{"formula": "tetradymite Bi2Te2S", "xc": "vdW-DF3-opt2", "net spin moment [μ_B/atom]": 0.00}
{"formula": "monoclinic Sr7W4O19", "sg": "No. 12", "xc": "HSE", "calculated E_gap [eV]": 4.28}